Compound, Space group, System, Theory, Remark, Largest spin moment on one atom [μB]
Na6CrFeSi2C2O14, Pm, +2.25% shear strain between [010] and [100], MGGAC, not the ground state, 4.223